DFT results

With TPSS, we obtain for NbTa [P4/mmm] a near-Fermi-level density of states (DOS, window half-width ≈ 0.2 eV) of 1.171 states/eV per atom and a ⟨vF⟩ of 5.508 10⁵ m/s.

Calculations on rock-salt lithium hydride (under biaxial strain of -3.6% in the (111) plane) with DFT (PBE) yield a theoretical band gap of 2.9 eV.

With DFT (PBE), we obtain for CuAuCl2 [P4/mmm] (in the AgCuCl2 lattice) a ⟨vF⟩ of 3.004 10⁵ m/s.

With LAK, we obtain for WCdMg2O6 [Imm2] (remark: doubtful) a directionally averaged hole effective mass (harmonic mean) of 1.261 m_e.